Al$_{4}$InN$_{2}$As$_{3}$ (#160), cell parameters taken from InGa$_{4}$N$_{2}$As$_{3}$
functional: revTPSS
D(E) averaged from about 0.2 eV below to about 0.2 eV above E$_{F}$: 0.075 states/eV per atom

ZnCaLiF$_{6}$ (#149), cell parameters taken from LiSrZnF$_{6}$
functional: HSE06 hybrid DFT
remark: doubtful: a missing or small moment may come from starting with too little spin, or none
D(E) averaged from about 0.2 eV below to about 0.2 eV above E$_{F}$: 0.964 states/eV per atom

Zr$_{2}$CSi (#194)
functional: DFT (PBEsol)
D(E) averaged from about 0.2 eV below to about 0.2 eV above E$_{F}$: 0.348 states/eV per atom

PtRhLa (#74)
functional: DFT (PBEsol)
D(E) averaged from about 0.2 eV below to about 0.2 eV above E$_{F}$: 0.660 states/eV per atom
Voigt–Reuss–Hill shear modulus: 59.45 GPa
VRH Young's modulus: 158.8 GPa
direction-averaged ω$_{p}$: 3.839 eV
direction-averaged ρλ: 13.41 10⁻¹⁶ Ω m²
Poisson's ratio (Hill): 0.335

Zr$_{4}$CN$_{3}$ (#38)
functional: r2SCAN+SOC
D(E) averaged from about 0.2 eV below to about 0.2 eV above E$_{F}$: 0.600 states/eV per atom

MgIr3 (Imm2)
functional: HSEsol
D(E) averaged from about 0.2 eV below to about 0.2 eV above E$_{F}$: 0.341 states/eV per atom
Fermi-surface average of v$_{F}$: 7.336 10⁵ m/s
Voigt–Reuss–Hill shear modulus: 153.6 GPa
VRH Young's modulus: 393.3 GPa
Poisson's ratio (Hill): 0.280
v$_{L}$ (polycrystal): 5.302 km s⁻¹

TlCoCl$_{3}$ (thallium cobalt trichloride) (#194), (10$\bar{1}$0) biaxial strain, ε = -2.4%
functional: DFT (PBEsol)
D(E) averaged from about 0.2 eV below to about 0.2 eV above E$_{F}$: 0.970 states/eV per atom
electron spin polarization in an energy window around E$_{F}$: -77.85 %
highest spin magnetic moment among all atomic sites: 2.386 μB
energy relative to the unstrained structure: 4.782 meV atom⁻¹
mean biaxial stress (tension positive): -1.366 GPa

V (vanadium metal) (#227)
functional: OFR2
D(E) averaged from about 0.2 eV below to about 0.2 eV above E$_{F}$: 1.476 states/eV per atom

BaPtTe (P-6m2)
functional: N12
D(E) averaged from about 0.2 eV below to about 0.2 eV above E$_{F}$: 0.138 states/eV per atom

LaRhPdAu (Pmmm)
functional: PBEsol+SOC
D(E) averaged from about 0.2 eV below to about 0.2 eV above E$_{F}$: 0.453 states/eV per atom
Fermi-surface average of v$_{F}$: 4.723 10⁵ m/s

Pt$_{5}$MgP (#123)
functional: HSE06 hybrid DFT
D(E) averaged from about 0.2 eV below to about 0.2 eV above E$_{F}$: 0.297 states/eV per atom

CuGeBi (#216)
functional: DFT (PBEsol)
D(E) averaged from about 0.2 eV below to about 0.2 eV above E$_{F}$: 0.322 states/eV per atom
Fermi-surface average of v$_{F}$: 6.968 10⁵ m/s
elastic constant C$_{11}$: 121.5 GPa
elastic constant C$_{12}$: 56.33 GPa
elastic constant C$_{44}$: -1.09 GPa

Ni$_{3}$CoLu$_{2}$ (#166)
functional: r2SCAN+rVV10
D(E) averaged from about 0.2 eV below to about 0.2 eV above E$_{F}$: 0.689 states/eV per atom
electron spin polarization in an energy window around E$_{F}$: -27.62 %
highest spin magnetic moment among all atomic sites: 1.593 μB

InOs$_{2}$Ta (#225)
functional: r2SCAN+rVV10
D(E) averaged from about 0.2 eV below to about 0.2 eV above E$_{F}$: 0.035 states/eV per atom

LuNi2Si2 (I4/mmm)
functional: vdW-DF-cx
D(E) averaged from about 0.2 eV below to about 0.2 eV above E$_{F}$: 0.615 states/eV per atom

CoY$_{2}$Ge$_{3}$ (#8)
functional: r2SCAN meta-GGA
D(E) averaged from about 0.2 eV below to about 0.2 eV above E$_{F}$: 0.514 states/eV per atom
direction-averaged ω$_{p}$: 2.830 eV
direction-averaged ρλ: 22.27 10⁻¹⁶ Ω m²